First-principles data

Li6Mn2ON2S(111) surface (Pc) by r²SCAN (remark: perhaps lowered by a distortion) → surface energy 1.10 J/m2
NbVSe6 (Pm) by r2SCAN+rVV10 → volume 21.0 Å³/atom
AgSi2Te4 (P2/c), non-spin-polarized by r2SCAN+rVV10 → volume 31.2 Å³/atom
Mg2TaO4 (Cc) by r²SCAN → density 6.18 g/cm³, energy above competing phases 85 meV/atom, cohesive energy 6.16 eV/atom
Cu2FeGa3O7 (R3m) by r2SCAN+U+rVV10 → bulk modulus 186 GPa
Sn2MoO7 (P-1) by r2SCAN+rVV10 → calculated least direct gap 2.50 eV
GaSi (P-1) by r²SCAN → formation energy 0.03 eV/atom
NiScAlS4 (Imma) by r2SCAN+rVV10 → calculated band gap 1.38 eV